Computed values

CoPtZrSi2 (space group F222, #22) by HSE06 -> volume 14.4 Å³/atom
Rb2SrCdSb2 (space group P-4m2, #115) by WC -> electron effective mass 0.10 m_e
GaAl2As3 (space group P3m1, #156), biaxially strained by +2.4% in the (0001) plane by HSE06 -> volume 23.7 Å³/atom
1T-Sc2CCl2 (space group P-3m1, #164) by mBEEF -> computed band gap 1.26 eV